First-principles data

Formula  Symmetry  Method  Result
Cu2Si3Y2  Cmcm, no. 63  r2SCAN  ρλ figure of merit along the worst transport axis 68.8 ×10⁻¹⁶ Ω m²
B2Be2CaFKO6  P-31c, no. 163  r2SCAN  energy separation between the two highest valence bands 0.00 eV